orthorhombic ordered ZnSe₀.₅Te₀.₅ (Pmn2₁, No. 31); PET-OMAD-S (machine-learned potential); shear modulus (Hill average) 25.01 GPa; Young's modulus (Hill average) 65.07 GPa; Poisson's ratio (Hill average) 0.301; longitudinal speed of sound in a polycrystal 3.965 km/s; transverse speed of sound in a polycrystal 2.116 km/s; elastic Debye temperature 240.5 K
Li2AgSbS4 (I-42m); GGA-PBEsol; shear modulus (Hill average) 13.07 GPa; Young's modulus (Hill average) 35.23 GPa; elastic constant C11 53.54 GPa; elastic constant C12 39.66 GPa; elastic constant C13 31.79 GPa
Sc3NiCu2 (P4/mmm); PET-OMat-S (machine-learned potential); shear modulus (Hill average) 35.92 GPa; Young's modulus (Hill average) 95.48 GPa; elastic constant C11 126.5 GPa; elastic constant C12 76.40 GPa; elastic constant C13 77.62 GPa; elastic constant C33 122.0 GPa
tetragonal Ca1 Sn1 Te2 (P4/mmm, No. 123); GGA-PBEsol; shear modulus (Hill average) 24.72 GPa; Young's modulus (Hill average) 62.52 GPa; elastic constant C11 78.49 GPa; elastic constant C12 43.39 GPa; elastic constant C13 9.89 GPa
tetragonal Cd1 F2 I2 Rb2 (I4/mmm, No. 139); GGA-PBEsol; shear modulus (Hill average) 8.82 GPa; Young's modulus (Hill average) 22.59 GPa; elastic constant C11 40.84 GPa; elastic constant C12 25.82 GPa; elastic constant C13 4.74 GPa
cubic Ge4 Ni3 Pt1 Ti4 (P4̄3m, No. 215); PET-OMAD-S (machine-learned potential); shear modulus (Hill average) 77.76 GPa; Young's modulus (Hill average) 198.3 GPa; highest zone-centre vibration of the computed cell 313.2 cm⁻¹; energy of mixing from TiPtGe and TiNiGe in the F-43m structure 15.62 meV/atom; Poisson's ratio (Hill average) 0.275; longitudinal speed of sound in a polycrystal 5.703 km/s
tetragonal Cs4 Li4 Po1 Te3 (I4mm, No. 107); PET-MAD-S 1.6 (machine-learned potential); shear modulus (Hill average) 9.60 GPa; Young's modulus (Hill average) 24.26 GPa; elastic constant C11 36.94 GPa; elastic constant C12 3.46 GPa; elastic constant C13 11.39 GPa; elastic constant C33 27.44 GPa
NaAgZnSnS4 (I-4); PET-OMat-S (machine-learned potential); shear modulus (Hill average) 12.78 GPa; Young's modulus (Hill average) 34.97 GPa; highest zone-centre vibration of the computed cell 321.3 cm⁻¹; energy of mixing from Ag2ZnSnS4 and Na2ZnSnS4 in the I-42m structure -0.347 meV/atom; Poisson's ratio (Hill average) 0.368
CaTa2O6 (P4/mmm); PET-OMat-S (machine-learned potential); shear modulus (Hill average) 92.45 GPa; Young's modulus (Hill average) 240.2 GPa; elastic constant C11 416.4 GPa; elastic constant C12 60.26 GPa; elastic constant C13 104.1 GPa; elastic constant C33 425.4 GPa
orthorhombic Ir2 Mo1 Ta1 (Cmmm, No. 65); PET-OMAD-S (machine-learned potential); shear modulus (Hill average) 146.0 GPa; Young's modulus (Hill average) 377.4 GPa; Poisson's ratio (Hill average) 0.293; longitudinal speed of sound in a polycrystal 5.226 km/s; transverse speed of sound in a polycrystal 2.828 km/s; elastic Debye temperature 380.6 K
tetragonal Al1 Ga1 Li1 Zn2 (I4̄m2, No. 119); PET-MAD-S 1.6 (machine-learned potential) (remark: doubtful: the cell is unstable against strain in DFT); shear modulus (Hill average) 26.28 GPa; Young's modulus (Hill average) 68.99 GPa; elastic constant C11 75.20 GPa; elastic constant C12 59.83 GPa; elastic constant C13 35.27 GPa; elastic constant C33 149.3 GPa
triclinic ordered ZnSn₀.₅Si₀.₅As₁.₅P₀.₅ (P1, No. 1); MACE-MPA-0 (machine-learned potential); shear modulus (Hill average) 29.85 GPa; Young's modulus (Hill average) 78.21 GPa; highest zone-centre vibration of the computed cell 411.0 cm⁻¹; energy of mixing from Zn2SnSiAs4 and Zn2SnSiP4 in the I-4 structure -0.091 meV/atom; Poisson's ratio (Hill average) 0.310; longitudinal speed of sound in a polycrystal 4.793 km/s